compound & space group & functional & result \\
\hline
Zr$_3$Pd$_2$Pt & P2$_1$/m & r2SCAN & EFG tensor eigenvalue V$_{zz}$ for Pt 25.1 ×10²¹ V/m²; asymmetry parameter of the electric field gradient at Pt 0.23 \\
Ir$_2$PdGa$_3$ & P4/mmm & r2SCAN & EFG tensor eigenvalue V$_{zz}$ for Ir 12.9 ×10²¹ V/m²; asymmetry parameter of the electric field gradient at Ir 0.00; abs(C$_Q$) for Ir 255 MHz; highest NQR transition frequency for Ir 128 MHz \\
Y$_3$Mg$_2$RuIr$_2$Zn & Amm2 & r2SCAN & EFG tensor eigenvalue V$_{zz}$ for Ir 14.0 ×10²¹ V/m²; asymmetry parameter of the electric field gradient at Ir 0.63; abs(C$_Q$) for Ir 276 MHz; highest NQR transition frequency for Ir 147 MHz \\
Ba$_3$Sr$_2$In$_3$ & Immm & r2SCAN & EFG tensor eigenvalue V$_{zz}$ for Sr 4.81 ×10²¹ V/m²; asymmetry parameter of the electric field gradient at Sr 0.04; abs(C$_Q$) for Sr 35.5 MHz; highest NQR transition frequency for Sr 5.91 MHz \\
CaPtAg & Imma & r2SCAN & EFG tensor eigenvalue V$_{zz}$ for Pt -28.7 ×10²¹ V/m²; asymmetry parameter of the electric field gradient at Pt 0.29 \\
Zr$_4$Pt$_2$In$_5$ & P2/m & r2SCAN & EFG tensor eigenvalue V$_{zz}$ for Pt 24.9 ×10²¹ V/m²; asymmetry parameter of the electric field gradient at Pt 0.68 \\
BaMnIrO$_6$ & P312 & r2SCAN+U & EFG tensor eigenvalue V$_{zz}$ for Ir 9.71 ×10²¹ V/m²; asymmetry parameter of the electric field gradient at Ir 0.00; abs(C$_Q$) for Ir 192 MHz; highest NQR transition frequency for Ir 95.8 MHz \\
Ag$_2$HgCl$_4$ & I$\bar{4}$ & r2SCAN+rVV10 & EFG tensor eigenvalue V$_{zz}$ for Hg 20.8 ×10²¹ V/m²; asymmetry parameter of the electric field gradient at Hg 0.00; abs(C$_Q$) for Hg 195 MHz; highest NQR transition frequency for Hg 97.4 MHz \\